{"formula": "initially clean Cu(111) after adsorption of 9.1 N atoms per nm²", "case": "lateral cell area of 0.66 nm²", "xc": "r2SCAN+rVV10", "remark": "a rebuilt layer, which a real surface needn't reach; from a provisional projection", "mean ICOHP of the intact Cu–Cu back bonds before modification, for surface Cu bonded to 2 N of the added atoms [eV]": -0.86, "⟨ICOHP⟩ of intact Cu–Cu backbonds, after modification, surface Cu with 2 added N [eV]": -0.53}